DFT results

DFT (r2SCAN) gives Mg5InGa [P4/mmm] a solar absorptance of a flat surface of 32 %, a plasmonic figure of merit −ε′/ε″ at 250 nm of 3.40, a R at 250 nm of 82 %, a T_vis (daylight, 10 nm thick film) of 9 %, a difference in %R between polarizations (λ = 250 nm) of 1 points and an Ep,mid/Ep,max of the three principal plasma energies of 1.
r²SCAN+D4 predicts that Al3SiCN3 [Pmn21] has a calculated band gap Eg of 4.0 eV.
DFT (r2SCAN) gives Cs2(HF2)Br [P4/mmm] a V/N of 26 Å^3/atom.
DFT-PBEsol gives ThRh4Si6 [P-6m2] a logarithmically averaged phonon energy ħω_log of 11.7 meV, a London magnetic penetration depth of the defect-free crystal of 81 nm, a ξ0 (clean limit) of 115 nm, a superconducting gap variation over the Fermi surface of 45 % and an electron–phonon coupling constant times mean square phonon energy of 234 meV².
r²SCAN+rVV10 gives Cs6CdTe4 [P63mc] a V/N of 49 Å^3/atom.
r²SCAN+rVV10 gives InGeTe3 [R-3] a net magnetic moment μ of 0.0 μB/atom.
r²SCAN+rVV10 predicts that YBi2O4Cl [P4/mmm] has a static k value of 22.
PET-OMAD, Reuss's bound at 300 K, on a structure that the potential relaxed and DFT didn't predicts that Y4MgCo6Ge6 [Im-3m] has a MLFF Reuss bound on the bulk modulus at T = 300 K of 113.2 GPa.
DFT (r2SCAN) gives InCN2 [R-3m] a net magnetic moment μ of 0.0 μB/atom.
the Bethe-Salpeter equation (on r²SCAN's bands) predicts that Mg2Zn2Nb2O9 [P-3c1] (gap: G0W0) has a BSE binding energy of the lowest singlet exciton of 0.431 eV, a first bright exciton energy above S1 of 0.000 meV, a splitting between the lowest singlet and the first non-dark singlet of 0.000 meV, a total oscillator strength f_tot of the first bright exciton of 0.56 per nm³, a polarization-maximized oscillator strength of the lowest bright excitonic transition of 0.8 per nm³ and a ΔEST of 74.6 meV.
DFT (r2SCAN) predicts that AgCu2NbSe4 [P-42m] has a maximum eigenvalue of the hole effective-mass tensor of 1.088 m0 and a VB1–VB2 splitting at the VBM of 0.00 eV.
DFT (r2SCAN) predicts that orthorhombic strontium tin oxide [Pnma] has a crystal density of 6.37 g/cc, an E_compound − E_competing phases of -39 meV atom⁻¹ and a cohesion energy of 5.20 eV/atom. As measured, SrSnO3 (Pnma) has a density of 6.434 g/cm³ (perovskite, from unit-cell volume).